Computed values

Compound, Space group, System, Functional, Result
Te-I, -, -, PET-OMat-S+D3(BJ) (machine-learned potential), lowest zone-center optical phonon frequency (negative if imaginary) 83.15 cm⁻¹
calcite-type ScBO₃, -, "+3.6% (0001) biaxial strain, out-of-plane dimension fixed", LDA, strain-induced change in total energy 37.09 meV/atom; ⟨σ∥⟩ (tension positive) 15.81 GPa
HfVCSi, "R3m, no. 160", P = 10 GPa, PBEsol, theoretical energy gap 0.0 eV
Zr₂Ni₂Ge₃Si, "Pm, no. 6", +3.6% [100]/[010] shear strain, PW91, density of electronic states g(E) within roughly 0.2 eV on either side of the Fermi level 0.313 states/eV per atom
La₂LuAlO₆, "C2/m, no. 12", -, PBE, electron effective mass m* 1.20 m_e
CaZnCl₄, "P2/m, no. 10", -, HSE06@PBE, theoretical energy gap 5.2 eV
MgMo4Al, C2/m, +1.2% biaxial strain in the (001) plane, PET-OMat-S (machine-learned potential), cell volume per atom 16 Å³ per atom
In3GaSb4, Cm, -0.5% biaxial strain in the (001) plane, PBE, maximum distance from Sb to its first-shell neighbors 2.896 angstrom; strain component in the direction normal to (001) 0.463 %